hydroxylated m-HfO2(-111) with terminal and bridging OH coverages of 2.3 and 2.3 nm⁻², surface Hf atom (bonded to 6 O, and to O of the adsorbate; 1.8 Å below the adsorbate-free surface's top heavy atom) beside intact adsorbed MoO2Cl2, adsorption density 0.76 nm⁻² by PBEsol ΔSCF on r²SCAN+rVV10 geometries (remark: its lab check passed, but had no case like this; its calibration, in a metal, may not carry over; less sure for a transition metal in a compound) => EB(Hf 4f7/2) (adsorbate-free surface E_vac = 0, calibrated to one experimental line) 21.04 eV